Within PET-OMat-S (machine-learned potential), cubic SnInLaSr in F-43m, no. 216 is found to have an energy of formation of -0.54 eV/atom.

trigonal Al2Pt2LaMg in P-3m1, no. 164 was studied in r2SCAN+SOC, where its energy of formation equals -1.02 eV/atom.